{"compound": "HfZrO4", "space_group": "Pc", "system": "F on O's site next to W on Hf's site, polar orthorhombic phase, Hf and Zr in alternate (001) planes, charge -1, spin 1, on the O site with 2 Hf and 1 Zr at a mean 2.11 Å, about C1 symmetry, nucleus: W with 5 O at 2.05 to 2.25 Å, 1 F at 2.32 Å and 1 Zr at 2.81 Å, part of the defect and with the most spin", "method": "HSE06 hybrid DFT", "remark": "transition-metal guests' couplings missed their lab check; much of the isotropic part may be the PAW potential's error; the PAW potential made test molecules' isotropic parts too large; the orbital term is left out, and may be large; the isotropic part lacks core polarization; in a test radical the isotropic part was over 25% off the all-electron value", "principal ¹⁸³W hyperfine value (smallest in size) [MHz]": -136, "principal ¹⁸³W hyperfine value (middle in size) [MHz]": -155, "principal ¹⁸³W hyperfine value (largest in size) [MHz]": -163}
{"compound": "baddeleyite (ZrO2)", "system": "W_Zr center, charge -1, spin 3/2, about C1 symmetry, nucleus: W with 6 O at 2.03 to 2.23 Å, part of the defect and with the most spin", "method": "HSE06 hybrid DFT", "remark": "transition-metal guests' couplings missed their lab check; much of the isotropic part may be the PAW potential's error; the PAW potential made test molecules' isotropic parts too large; the orbital term is left out, and may be large; the isotropic part lacks core polarization; in a test radical the isotropic part was over 25% off the all-electron value", "principal ¹⁸³W hyperfine value (smallest in size) [MHz]": -162, "principal ¹⁸³W hyperfine value (middle in size) [MHz]": -166, "principal ¹⁸³W hyperfine value (largest in size) [MHz]": -169}